First-principles data

DFT-r2SCAN gives an In atom (with a share of the trapped electrons; neighbours O at 2.20, 2.25, 2.41 and 2.44 Å; nearest metal Zn at 2.67 Å; 2.06 Å from the defect) at an O vacancy holding one H (charge -1; as H on metal; the missing O was bonded to 2 In, 1 Ga and 1 Zn; nearest metals In at 2.1 Å, Ga at 2.1 Å, Zn at 2.2 Å, In at 2.3 Å and Zn at 3.3 Å) in non-crystalline InGaZnO$_4$ (remark: such values missed their lab check, which had only other elements; a learned potential made the glass; it may ionize in a larger cell; metals trap two of the electrons, and in HSE06 such forms are almost never as stable as charge +1) a quadrupole coupling C_Q of ¹¹⁵In of -261 MHz and a field-gradient asymmetry η of 0.58.

LAK on r2SCAN geometries predicts that an In atom (bonded to 5 O; 3.54 Å from the defect) at interstitial H (charge +1; as a hydroxyl; nearest metals Ga at 2.4 Å, Zn at 2.6 Å, In at 2.7 Å, Ga at 2.8 Å and In at 2.9 Å) in non-crystalline In–Ga–Zn oxide with [In]:[Ga]:[Zn] = 2:2:1 (remark: such values missed their lab check, which had only other elements; a learned potential made the glass) has a quadrupole coupling C_Q of ¹¹⁵In of 321 MHz.

HSE06 on r2SCAN geometries gives an In atom (bonded to 6 O; 2.66 Å from the defect) at interstitial H (charge +1; as a hydroxyl; nearest metals Ga at 2.4 Å, In at 2.4 Å, In at 2.7 Å, Zn at 2.8 Å and Zn at 3.0 Å) in amorphous In-Ga-Zn oxide (In:Ga:Zn = 2:1:2) (remark: such values missed their lab check, which had only other elements; a learned potential made the glass; the sign means little, as η is near 1) a quadrupole coupling C_Q of ¹¹⁵In of -148 MHz.

DFT-r2SCAN gives an In atom (bonded to 6 O; 3.68 Å from the defect) at an O vacancy (charge +2; the missing O was bonded to 2 In and 2 Zn; nearest metals Zn at 2.2 Å, Zn at 2.4 Å, In at 2.5 Å, In at 2.7 Å and Ga at 2.9 Å) in non-crystalline In–Ga–Zn oxide with [In]:[Ga]:[Zn] = 2:1:1 (remark: such values missed their lab check, which had only other elements; a learned potential made the glass; includes a lasting rearrangement of the glass; the sign means little, as η is near 1) a quadrupole coupling C_Q of ¹¹⁵In of -138 MHz and a field-gradient asymmetry η of 0.97.